Calculated properties

Hf3TaN (#221), (111) surface plane, N-terminated, with Hf3Ta beneath by r²SCAN => E_vac − EF 4.57 eV